DFT results

Ba3NBi (space group #194) by PET-OMat-S+D3(BJ) (machine-learned potential) -> heat of formation -0.85 eV atom⁻¹
PtPdTe2Se2 (space group #10), 1 + 1 superlattice by DFT (r2SCAN) -> calculated band gap 0.00 eV